Simulation summary

Formula, Functional, Remark, Result
"amorphous silicon-boron-nitrogen (11 at.% Si, 80 at.% B and 9 at.% N, ρ = 1.850 g/cm³)", r2SCAN+rVV10, a learned potential made the glass, harmonic specific heat at 500 K 1.47 J/g·K; harmonic specific heat at 600 K 1.58 J/g·K
"amorphous silicon-nitrogen (63 at.% Si and 37 at.% N, ρ = 2.482 g/cm³)", r2SCAN+rVV10, a learned potential made the glass, harmonic specific heat at 100 K 0.220 J/g·K; harmonic specific heat at 150 K 0.384 J/g·K; harmonic specific heat at 200 K 0.521 J/g·K; harmonic specific heat at 250 K 0.631 J/g·K; harmonic specific heat at 300 K 0.717 J/g·K; harmonic specific heat at 400 K 0.837 J/g·K